1. In₂P₂O₇ (P2₁/c, No. 14): HSE06 hybrid DFT computed band gap Eg 4.8 eV
2. C₁₇H₁₂ClN₃O₅ (P1̄, No. 2): HSE06 hybrid DFT computed band gap Eg 2.9 eV
3. K₂AuP (Cmcm, No. 63): HSE06 hybrid DFT computed band gap Eg 1.5 eV
4. TlHg₂MoF₆ (Immm, No. 71): HSE06 hybrid DFT computed band gap Eg 1.6 eV